Within MACE-MPA-0 (machine-learned potential), Zr₄NiCo (I422) is found to have an E_form of -0.29 eV atom⁻¹.
Mg₃Cd₂HgTe₆ (P3m1) was studied in PET-MAD-S 1.6 (machine-learned potential), where its E_form equals -0.77 eV atom⁻¹.
Within DFT (r2SCAN), MgZnCdBeSe₄ (I-4) is found to have an E_form of -0.98 eV atom⁻¹.
Within HSE06+D3(BJ), HfSe₂Br₂ (P-1) is found to have an E_form of -1.34 eV atom⁻¹.
Within DFT (PBEsol), SrAgPtSi₂ (I-4m2) is found to have an E_form of -0.60 eV atom⁻¹.
Within RPA@r²SCAN, TaAlSn (Imma) is found to have an E_form of 0.03 eV atom⁻¹.
Within DFT (PBEsol), Ga₃AlN₃P (R3m) is found to have an E_form of -0.53 eV atom⁻¹.
Within hybrid DFT (HSE06), Hg3ZnSeSTe2 (Amm2) is found to have an E_form of -0.36 eV atom⁻¹.
Within SevenNet-l3i5 (machine-learned potential), Sr₄PbSe₅ (I4/m) is found to have an E_form of -1.77 eV atom⁻¹.
Sr₃Ag₂Sn₂P₄ (P-3m1) was studied in PET-OMat-S (machine-learned potential), where its E_form equals -0.51 eV atom⁻¹.
Bi4As2TeSe3 (Cm) was studied in DFT (PBEsol), where its E_form equals -0.18 eV atom⁻¹.
CsKGeCl6 (F-43m) was studied in MACE-MPA-0 (machine-learned potential), where its E_form equals -1.51 eV atom⁻¹.
Within PET-MAD-S 1.6+D3(BJ) (machine-learned potential), In₂AlGaS₂Se₂ (Pm) is found to have an E_form of -0.75 eV atom⁻¹.
Within DFT (r2SCAN), InGa₃AlP₅ (R3m) is found to have an E_form of -0.51 eV atom⁻¹.
Mg3PBrI2 (Pm) was studied in r²SCAN+SOC, where its E_form equals -1.18 eV atom⁻¹.
Within RPA@r²SCAN, ZrSSe (C2/m) is found to have an E_form of -1.65 eV atom⁻¹.